First-principles data

CaPd2Si2 (space group I4/mmm)
functional: r2SCAN, for the best-conducting or the mean polarisation
lowest plasmon energy for the most conductive or the average polarisation: 14.43 eV

HgS2Ta (space group P6_3/mmc, #194)
functional: r2SCAN, for the best-conducting or the mean polarisation
lowest plasmon energy for the most conductive or the average polarisation: 1.38 eV

PtCu4Al2 (space group I4/mmm)
functional: r2SCAN, for the best-conducting or the mean polarisation
remark: above a zero of ε1 at 4.90 eV that is too damped to count
lowest plasmon energy for the most conductive or the average polarisation: 17.15 eV

BaInSn2 (space group P4/mmm, #123)
functional: r2SCAN, for the best-conducting or the mean polarisation
lowest plasmon energy for the most conductive or the average polarisation: 11.64 eV

Al4Ca3Si4 (space group Immm, #71)
functional: r2SCAN, for the best-conducting or the mean polarisation
lowest plasmon energy for the most conductive or the average polarisation: 14.58 eV

TlNbTe2 (space group R3m)
functional: r2SCAN, for the best-conducting or the mean polarisation
lowest plasmon energy for the most conductive or the average polarisation: 17.86 eV

C2Sc3Ta (space group R-3m, #166)
functional: r2SCAN, for the best-conducting or the mean polarisation
remark: above a zero of ε1 at 1.08 eV that is too damped to count
lowest plasmon energy for the most conductive or the average polarisation: 16.35 eV

ThTe4 (space group I4/mmm)
functional: r2SCAN, for the best-conducting or the mean polarisation
lowest plasmon energy for the most conductive or the average polarisation: 16.58 eV

CaBC (space group P-6m2), wavelength: 633, thickness: 10
functional: PBEsol, for the best-conducting or the mean polarisation
lowest plasmon energy for the most conductive or the average polarisation: 17.50 eV
photon energy at which the interband ε2 reaches 1 for the best-conducting or the mean polarization: 1.31 eV

In2Pd2Sr (space group I4/mmm, #139), wavelength: 633, thickness: 10
functional: PBEsol, for the best-conducting or the mean polarisation
lowest plasmon energy for the most conductive or the average polarisation: 10.06 eV

Al2Pt2Y (space group P4/nmm, #129)
functional: r2SCAN, for the best-conducting or the mean polarisation
lowest plasmon energy for the most conductive or the average polarisation: 16.25 eV

P2ThY (space group R-3m, #166)
functional: r2SCAN, for the best-conducting or the mean polarisation
lowest plasmon energy for the most conductive or the average polarisation: 1.43 eV

Ag4Te5Se3 (space group P-3m1)
functional: r2SCAN+rVV10, for the best-conducting or the mean polarisation
lowest plasmon energy for the most conductive or the average polarisation: 17.83 eV

GeKTl (space group P4_2/mmc, #131)
functional: r2SCAN+rVV10, for the best-conducting or the mean polarisation
lowest plasmon energy for the most conductive or the average polarisation: 9.62 eV

Mg3Pt4V (space group I4/mmm, #139), wavelength: 633, thickness: 10
functional: r2SCAN, for the best-conducting or the mean polarisation
lowest plasmon energy for the most conductive or the average polarisation: 15.44 eV

Al3Pt2Si (space group Pn-3m, #224)
functional: r2SCAN, for the best-conducting or the mean polarisation
remark: above a zero of ε1 at 2.65 eV that is too damped to count
lowest plasmon energy for the most conductive or the average polarisation: 18.28 eV